When Cu2MgGeSe4 [#121] is calculated with HSE06+D3, the net spin moment is 0.0 μ_B/atom. We ran DFT-PBEsol on β-diniobium nitride and found that its net spin moment is 0.0 μ_B/atom.